DFT results

Pt3Al [Pm-3m] by r2SCAN meta-GGA → bulk modulus B0 249 GPa
Pb3P2Se6 [P-3] by PET-OMAD-S (machine-learned potential) → bulk modulus B0 34 GPa
YSc2ZrSb2 [I4mm] by MACE-MPA-0 (machine-learned potential) → bulk modulus B0 74 GPa
In4Te3S [Pm] by PET-MAD-S 1.6+D3(BJ) (machine-learned potential) (remark: doubtful: it relaxed to a cell whose proportions differ from the given one's by over 8%) → bulk modulus B0 28 GPa
Zn4CdS4Se [I-4] by SevenNet-0+D3(BJ) (machine-learned potential) → bulk modulus B0 70 GPa
germylrubidium [P21/m] by r2SCAN meta-GGA → bulk modulus B0 12 GPa
Ta2Pd [P4/nmm] by PET-MAD-S 1.6 (machine-learned potential) → bulk modulus B0 165 GPa
Fe4Al3 [I4/mmm] by DFT (PBEsol) → bulk modulus B0 133 GPa
Cs2AlH5 [P4/mmm] by DFT (PBEsol) → bulk modulus B0 20 GPa
V3Au2 [I4/mmm] by PET-MAD-S 1.6 (machine-learned potential) → bulk modulus B0 158 GPa
BaAlGaSe4 [Ama2] by r2SCAN meta-GGA → bulk modulus B0 30 GPa
CaHfIr [P4/nmm] by DFT (PBEsol) → bulk modulus B0 75 GPa
NiCu2Ru6 [Immm] by PET-OMat-S (machine-learned potential) → bulk modulus B0 233 GPa
Mo2S3Te [P2/m] by rVV10 → bulk modulus B0 51 GPa
Ta4NbMo2 [Cmmm] by HSE06 hybrid DFT → bulk modulus B0 217 GPa
Ba2Cu2CoO2SeS [Cmmm] by PET-OMat-S (machine-learned potential) (remark: doubtful: it relaxed to a cell whose proportions differ from the given one's by over 8%) → bulk modulus B0 72 GPa
Ti2V2C3 [C2/m] by PET-OMat-S (machine-learned potential) → bulk modulus B0 204 GPa
Cs2SrSn2S4 [C2/m] by DFT (PBEsol) → bulk modulus B0 24 GPa
LaYRuCu [F-43m] by SevenNet-l3i5 (machine-learned potential) → bulk modulus B0 79 GPa
LaYSc2Cu4O8 [C2/m] by MACE-MPA-0 (machine-learned potential) → bulk modulus B0 116 GPa
TiNbGaC [P63mc] by DFT (PBEsol) → bulk modulus B0 175 GPa
TlCdInBr6 [P312] by PET-OMAD-S (machine-learned potential) → bulk modulus B0 17 GPa
Ca3Pt2Au [Cmmm] by MACE-MPA-0 (machine-learned potential) → bulk modulus B0 64 GPa
In3Ga2PAs4 [Cm] by DFT (PBEsol) → bulk modulus B0 62 GPa